* PdTe2 (Pa-3), point defect Co_Pd, 1 in every 8 substituted: DFT (PBE) cell length a 6.636 angstrom, avg. dopant–NN distance (6 neighbors) 2.593 angstrom, per-atom volume change ΔV/V_0 -1.860 %
* SnGeSSe3 (Pm), sheet, 1 layer: rev-vdW-DF2 ΔH_f -0.17 eV per atom
* CdCl2 (R-3m), sheet, 3 layers: DFT (r2SCAN) electron effective mass m* 0.40 m_0
* ordered Ga0.75Al0.25As (P1), point defect As_i^×, 32 atoms per supercell: DFT (PBE) greatest distance moved by any host atom 1.254 angstrom
* Pb4SnSe5 (I4/mmm): DFT (PBE) B_0 48 GPa
* F2H2K2Mg (I4/mmm): DFT (PBEsol) (remark: without LO-TO splitting) maximum zone-center phonon frequency (no LO-TO splitting) 1056 cm^-1
* Mg3S2Se (P-3m1), point defect Te_Se, 1 in every 4 substituted: MACE-MPA-0+D3(BJ) (machine-learned potential) energy of substitution 1.59 eV
* ordered Mg0.5Zn0.5O (P3m1), point defect Zn_Mg^×, 36-atom supercell, referenced to the pure elements: PET-OMat-S+D3(BJ) (machine-learned potential) defect formation enthalpy ΔH_f 2.53 eV